AuGaGeSeTe$_{3}$ in P1, #1 by MACE-MPA-0 (machine-learned potential) -> ΔE$_{f}$ -0.22 eV/atom